Simulation summary

Task: estimate the PBEsol on r2SCAN geometries result for La_Ta in a-TaN (average over sites) (remark: not checked against measurements; a learned potential made the glass; some hops differ from the host atom's; other atoms move most in some hops; some hops don't start from their lowest state; sites were chosen for an easy hop of the host's atom).
Answer: ΔQ relative to Ta self-diffusion (ΔE_m − E_b, vacancy mechanism, E_b > 0 for attraction) -3.50 eV

Q: What does RPBE on r2SCAN geometries give for Ru on Ta's site in amorphous Ir45Ta55 (mean over sites) (remark: the same calculation in r2SCAN missed its lab check; a learned potential made the glass; only 2 sites gave a value; sites were chosen for an easy hop of the host's atom)?
A: The ΔQ relative to Ta self-diffusion (ΔE_m − E_b, vacancy mechanism, E_b > 0 for attraction) is 0.97 eV.

Task: estimate the RPBE on r2SCAN geometries result for Na_Ta in a-TaC (average over sites) (remark: not checked against measurements; a learned potential made the glass; some hops end in hardly any well; some hops differ from the host atom's; only 2 sites gave a value; sites were chosen for an easy hop of the host's atom).
Answer: ΔQ relative to Ta self-diffusion (ΔE_m − E_b, vacancy mechanism, E_b > 0 for attraction) -1.15 eV

Q: What does RPBE on r2SCAN geometries give for Li_Ta in a-Ru50Ta50 (average over sites) (remark: the same calculation in r2SCAN missed its lab check; a learned potential made the glass; only 2 sites gave a value; sites were chosen for an easy hop of the host's atom)?
A: The ΔQ relative to Ta self-diffusion (ΔE_m − E_b, vacancy mechanism, E_b > 0 for attraction) is -0.64 eV.

Task: estimate the RPBE on r2SCAN geometries result for Mo_Ta in a-Ru50Ta50 (average over sites) (remark: the same calculation in r2SCAN missed its lab check; a learned potential made the glass; only 2 sites gave a value; sites were chosen for an easy hop of the host's atom).
Answer: ΔQ relative to Ta self-diffusion (ΔE_m − E_b, vacancy mechanism, E_b > 0 for attraction) 0.30 eV

Task: estimate the RPBE on r2SCAN geometries result for In_Ta in a-Ru50Ta50 (average over sites) (remark: the same calculation in r2SCAN missed its lab check; a learned potential made the glass; only 2 sites gave a value; sites were chosen for an easy hop of the host's atom).
Answer: ΔQ relative to Ta self-diffusion (ΔE_m − E_b, vacancy mechanism, E_b > 0 for attraction) -0.69 eV

Q: What does r2SCAN give for Y_Ta in a-Ta2N (average over sites) (remark: not checked against measurements; a learned potential made the glass; some hops end in hardly any well; only 1 site gave a value; sites were chosen for an easy hop of the host's atom)?
A: The ΔQ relative to Ta self-diffusion (ΔE_m − E_b, vacancy mechanism, E_b > 0 for attraction) is -1.31 eV.

Task: estimate the PBEsol on r2SCAN geometries result for Au_Ta in a-Ta50N32O18 (average over sites) (remark: not checked against measurements; a learned potential made the glass; only 1 site gave a value; sites were chosen for an easy hop of the host's atom).
Answer: ΔQ relative to Ta self-diffusion (ΔE_m − E_b, vacancy mechanism, E_b > 0 for attraction) 0.13 eV